DFT results

formula; space group; case; theory; result; measured
Y₃MgIn₂ intermetallic; Cmmm; -; r2SCAN; "density 5.40 g cm⁻³; formation energy with respect to competing phases 26 meV per atom; E_coh per atom 3.64 eV atom⁻¹; density of states at the Fermi level 0.60 per eV per atom"; -
In₂AlAs₃ (indium aluminum arsenide); I-4m2; -; r²SCAN+rVV10; "density 5.09 g cm⁻³; formation energy with respect to competing phases 13 meV per atom; E_coh per atom 3.47 eV atom⁻¹"; -
Y₁₀Sn₃Sb₃ (yttrium tin antimonide); P-62m; -; r2SCAN; "density 5.94 g cm⁻³; formation energy with respect to competing phases -2 meV per atom; E_coh per atom 4.65 eV atom⁻¹; density of states at the Fermi level 0.64 per eV per atom"; -
SrGa₂Sb₂O₇; R32; -; r2SCAN; "density 4.77 g cm⁻³; formation energy with respect to competing phases 32 meV per atom; E_coh per atom 4.72 eV atom⁻¹"; -
ZnAlSbS; R3m; -; r²SCAN+rVV10; "density 4.19 g cm⁻³; formation energy with respect to competing phases 82 meV per atom; E_coh per atom 3.34 eV atom⁻¹"; -
Tb2MgTiO6; P21/c; -; r²SCANh; "density 7.17 g cm⁻³; formation energy with respect to competing phases -8 meV per atom"; -
Y₃Cu₂Ga₃ intermetallic; Cmcm; -; r2SCAN; "density 6.24 g cm⁻³; formation energy with respect to competing phases 17 meV per atom; E_coh per atom 4.19 eV atom⁻¹; density of states at the Fermi level 0.52 per eV per atom"; -
CaCu2O2; Pnma; -; r2SCAN; "density 4.85 g cm⁻³; formation energy with respect to competing phases 52 meV per atom; E_coh per atom 4.67 eV atom⁻¹"; -
WRu₄Ga₃ intermetallic; Im-3m; -; rev-vdW-DF2; "density 11.84 g cm⁻³; formation energy with respect to competing phases 34 meV per atom; density of states at the Fermi level 0.54 per eV per atom"; -
CuMg2O3; Immm; -; r²SCAN+U; "density 4.74 g cm⁻³; formation energy with respect to competing phases 66 meV per atom"; -
CeZrPd₄Si₄ (cerium zirconium palladium silicide); P4/mmm; -; r2SCAN; "density 7.62 g cm⁻³; formation energy with respect to competing phases 29 meV per atom; E_coh per atom 5.33 eV atom⁻¹; density of states at the Fermi level 0.59 per eV per atom"; -
SrRuO₃ (strontium ruthenium oxide); Pnma; -; r2SCAN; "density 6.48 g cm⁻³; formation energy with respect to competing phases -19 meV per atom; E_coh per atom 5.37 eV atom⁻¹; density of states at the Fermi level 0.24 per eV per atom"; density 6.484 g/cm³ (orthorhombic)
Sm₃Mg₄Ga₄ intermetallic; Immm; -; r2SCAN; "density 5.57 g cm⁻³; formation energy with respect to competing phases 10 meV per atom; density of states at the Fermi level 0.28 per eV per atom"; -
Ti₅Mn₇ intermetallic; P-3m1; ISPIN = 1; r2SCAN; "density 6.69 g cm⁻³; E_coh per atom 3.82 eV atom⁻¹; density of states at the Fermi level 1.212 per eV per atom"; -
Hf₃SnO₈ (hafnium tin oxide); P1; -; r²SCAN+rVV10; "density 9.36 g cm⁻³; formation energy with respect to competing phases 33 meV per atom; E_coh per atom 7.21 eV atom⁻¹"; -
LiRuF6; R-3; -; r2SCAN; "density 3.74 g cm⁻³; formation energy with respect to competing phases -103 meV per atom; E_coh per atom 3.98 eV atom⁻¹"; -